At the r2SCAN ΔSCF on r2SCAN+rVV10 geometries level, a C atom (bonded to H and 2 O) of intact adsorbed HCOOH on InGaZnO4 (amorphous, bare surface) (coverage 0.86 × 10¹⁴ cm⁻²) (remark: not checked against measurements; one small patch, and a learned potential made the glass; at best metastable, as a reacted form is lower) shows an initial-state part of the C 1s shift (relative to C bonded to H and 2 O in gaseous HCOOH) of 1.53 eV.

According to harmonic transition-state theory on RPBE//rev-vdW-DF2, the reaction HF* → F* + H* on Mo(110) precovered with 11.6 C per nm² (1.12 nm² cell) (remark: the surface itself rearranges; the layer rearranges into a lower form than its reference; an adsorbed state may be short-lived; the layer has a lower arrangement that the search missed; counts from the reactant's rearranged layer; the search may have missed a lower arrangement of the layer; may include a further rebuilding of the surface) has a log10 of the forward rate constant in s⁻¹ at 200 °C of 7.9, a log10 of the forward rate constant in s⁻¹ at 300 °C of 8.7 and a log10 of the forward rate constant in s⁻¹ at 400 °C of 9.3.

At the r2SCAN+rVV10 level, a 5-atom Mo cluster on monolayer 1T-PtSe2 (lowest heaped or upright form) shows a shortest Mo-Mo bond length in the cluster of 2.27 Å, a shortest adsorbate–Se(surface) distance of 2.51 Å, a net Bader charge of the cluster of 1.46 e, a Σm_Hirshfeld over the cluster atoms (spin only) of 1.8 μ_B and a cluster/support interaction energy with the isolated cluster kept at its adsorbed geometry (positive for attraction) of 5.79 eV.

According to rev-vdW-DF2, CpH adsorbed on Ni/Si-terminated NiSi(010) (axes b < a < c) (remark: this method missed its lab check) has an energy of adsorption (negative = exothermic) of -2.32 eV and a formation energy w.r.t. CH4(g) + H2(g) of 3.68 eV.

At the r2SCAN+rVV10 level, the etch step (*O)2SiF2 + CF2(g) → (*O)SiF2-CF2-*O (CF2 inserting into the Si-O back bond) on a-SiO2 with 4.1 F atoms/nm² (site with one Si initially coordinated to two F (1.56, 1.58 Å) and two O (1.60, 1.61 Å), cleavage of its 1.61 Å bond, 1.45 nm² surface cell) (remark: one patch of a glass that a learned potential made; one site of one small amorphous model; the surface is metastable, as it has a lower form) shows a Si-C distance at the transition state (a bond that the reaction forms) of 1.92 Å, a O-C distance at the transition state (a bond that the reaction forms) of 1.62 Å, a silicon–oxygen separation in the transition state for the bond that breaks of 1.87 Å and a lower bound on the imaginary frequency of the transition state of 202 cm-1.

At the r2SCAN ΔSCF on r2SCAN+rVV10 geometries level, a C atom (bonded to 3 F and C; C-F 1.33 to 1.35 Å, C-C 1.54 Å) of intact adsorbed hexafluoroacetylacetone (enol) on amorphous HfO2 with 6.7 OH per nm² (coverage 0.84 per nm²) (remark: not checked against measurements; one small patch, and a learned potential made the glass; at best metastable, as a reacted form is lower; a bond of the surface opens) shows a C 1s binding energy shift relative to gas-phase Hhfac (C bonded to 3 F and C, at 1.34, 1.34, 1.34 and 1.52 Å from its heavy neighbors) of -1.99 eV, an initial-state part of the C 1s shift (relative to C bonded to 3 F and C in gaseous Hhfac, 1.34, 1.34, 1.34 and 1.52 Å from its heavy neighbours) of -0.83 eV and a final-state (screening) part of the C 1s shift (relative to C bonded to 3 F and C in gaseous Hhfac, 1.34, 1.34, 1.34 and 1.52 Å from its heavy neighbours) of -1.16 eV.

At the r2SCAN-D4//ωB97X-D3(BJ) level, the gas-phase dissociative ionization e⁻ + GaMe2(vinyl) → GaMe(vinyl)⁺ + CH3 + 2 e⁻ (remark: not checked against measurements) shows a thermodynamic energy threshold E_thr at 0 K of 9.06 eV.

At the rev-vdW-DF2 level, Ta(NMe2)5 adsorbed on bare CoSi2(111), ending in a Si-Co-Si trilayer (coverage 0.91 per nm², reacted: split into TaC8H24N4 (on Co and Si) and C2H6N (on Si), 1 Ta-N bond opened) (remark: not checked against measurements; other products may be lower) shows a reactive adsorption energy relative to the gas-phase molecule (negative = exothermic) of -1.16 eV.

At the DFT (PBEsol) level, Rb4Au7Sn2 intermetallic (space group R-3m) (r2SCAN-optimized geometry) shows a ρ₀λ product along a (constant mean free path approximation) of 53.3 ×10⁻¹⁶ Ω m², a ρλ along the c axis at constant λ of 34.1 ×10⁻¹⁶ Ω m² and a ρ×λ figure of merit (constant mean free path, from the isotropic average of the conductivity tensor) of 44.9 ×10⁻¹⁶ Ω m².

According to r2SCAN+rVV10, Si2Cl6 on the clean Ti-terminated TiN(111) surface (coverage 1.08 per nm², reacted: split into Si2 (on Ti) and 6 × Cl (on Ti), 6 Si-Cl bonds opened) (remark: this method missed its lab check; the slab's magnetism is unchecked; the slab's magnetism is probably much exaggerated; other products may be lower) has a reactive adsorption energy relative to the gas-phase molecule (negative = exothermic) of -13.27 eV.

At the r2SCAN+rVV10 level, zinc blende AlN with Ca on 25% of the cation sites and V on 12.5% of the cation sites (stress-free, one quasi-random Al30Ca12V6N48 cell) shows a cell volume normalized per cation site of 24.02 Å³.

According to HISS, interstitially incorporated H close to where the SiO2 film meets the Si(001) substrate in model 2 (0.1 Å into the Si from interface 2, bonded to 2 Si at charge +1, bonded to 1 Si at charge -1, Fermi level at the VBM of Si, against H2 molecules) (remark: one site in one model; not checked against measurements) has an E_form(q = 0) of 0.86 eV and an E_form(q = -1) of 2.39 eV.

At the RPBE//rev-vdW-DF2 level, CHC(C)C(CH3)CO(a) → CCC(CH3)CO(a) + CH(a) on the ruthenium (10-15) surface shows an activation energy from the adsorbed reactant of 1.53 eV.

According to ωB97M-V//ωB97X-D3(BJ), the gas-phase dissociative ionization e⁻ + SiMe3(SMe) → SiMe2(SMe) + CH3⁺ + 2 e⁻ (remark: not checked against measurements) has a thermodynamic energy threshold E_thr at 0 K of 13.67 eV.

According to HSE06 hybrid DFT, Ga-site Si in monoclinic Ga2O3 (tetrahedrally coordinated Ga site, charge state +1) has a minimum silicon–oxygen separation r_min of 1.64 Å, a Si–O stretching force constant for the nearest O atom of 20.7 eV/Å², a Si–O distance (2nd to 3rd nearest O atoms) of 1.65 Å, a Si–O stretching force constant for the 2nd to 3rd nearest O atoms of 19.6 eV/Å², a 4th shortest Si–O interatomic distance of 1.66 Å and a Si–O stretching force constant for the 4th nearest O atom of 18.1 eV/Å².

At the RPBE//rev-vdW-DF2 level, H atom transfer from adsorbed C2H5 to the Al-terminated Al3Ta(110) surface, leaving C2H4* (remark: not checked against measurements) shows a reaction energy with each species adsorbed separately of 0.91 eV.

According to r2SCAN+rVV10//rev-vdW-DF2, the reaction PtCl2(CO)2* + Si* → PtCl(CO)2* + SiCl* on Si-terminated PtSi(011) (axes b < a < c) (remark: the same calculation in rev-vdW-DF2 missed its lab check; a pose with a barely broken bond is lower; the saddle has no imaginary mode on a rigid slab) has a barrier height from the separately adsorbed reactants of 0.04 eV.

According to HSEsol, Si on Zn's site next to a vacancy of Zn in wurtzite ZnO (space group P63mc) (in its lowest form at each charge) (remark: not checked against measurements) has a P_min (q = 0), lowest principal value of the elastic dipole tensor P_ij (P > 0 for expansion) of -4.0 eV, an intermediate eigenvalue of the elastic dipole tensor in charge state 0 (positive for lattice expansion) of -3.2 eV and an elastic dipole tensor, max. principal value (q = 0, > 0 for expansion) of -0.6 eV.

According to r2SCAN+rVV10, the reaction Si-O + HCl → Si-Cl + H-O of one molecule with one Si-O bond in glassy Si2N2O (at one 1.63 Å bond picked for a low transition state and for a low product, with the attacked Si bonded to 3 O and 1 N, and the leaving O to 2 Si at an angle of 120° to the bond, in the product) (remark: a learned potential made the glass; the attacked bond doesn't fully break) has a Si(attacked)–O(leaving) distance of 1.88 Å, a distance of the molecule's chlorine atom from the attacked silicon atom of 2.12 Å, a separation of the migrating hydrogen from the molecule-derived chlorine of 2.63 Å and a distance between the leaving O and the transferred H of 1.00 Å.

At the scalar-relativistic ωB97M-V level, the Zr + Sb system (two neutral atoms in free space) (lowest electronic state found, relative to the separated-atom limit) (remark: not checked against measurements) shows a two-body interaction energy at 0.35 Å separation of 8122.7 eV, a two-body interaction energy at 0.4 Å separation of 5575.7 eV, a two-body interaction energy at 0.45 Å separation of 3976.2 eV, a two-body interaction energy at 0.5 Å separation of 2943.1 eV, a two-body interaction energy at 0.6 Å separation of 1704.7 eV and a two-body interaction energy at 0.7 Å separation of 1008.1 eV.

At the G0W0@r2SCAN + r2SCAN relaxation energies level, B-site W in zinc-blende BP (space group F-43m) (remark: spin-orbit coupling matters here, and is left out; less sure for a partly filled d or f shell; not converged with the cell's size; not checked against measurements) shows an acceptor level (-1/0) above E_v of 1.69 eV.

According to HSE06 (relaxed in HSE06), interstitial molecular O2 in amorphous In-Ga-Zn-O with In:Ga:Zn of 3:1:1 (remark: a learned potential made the glass; not checked against measurements, and a related check on crystals missed) has a σ[ε(0/-2)] across void-adjacent sites of 0.17 eV, a σ[ε(0/-1)] across void-adjacent sites of 0.27 eV and a σ[ε(-1/-2)] across void-adjacent sites of 0.18 eV.

According to DFT (PBEsol), the band of the antisymmetric C-H stretch of CH3 bonded to C (4 modes per cell) at the reacting site after the step O-H* + Hf(MeCp)2Me(OMe) → O-Hf(MeCp)2(OMe)* + CH4 on hydroxylated α-Al2O3(0001) slab bearing 15.3 bridging OH per square nanometer of surface (simulation cell of 1.4 nm²) (remark: such values missed their lab check in r2SCAN+rVV10; the product may have lower forms) has a harmonic vibrational frequency (intensity-weighted average) of 2998 cm-1.

According to r2SCAN-D4//ωB97X-D3(BJ), dissociative electron attachment to gas-phase GaH2Br yielding Br⁻ and GaH2 (remark: not checked against measurements) has a thermodynamic energy threshold E_thr at 0 K of 0.65 eV.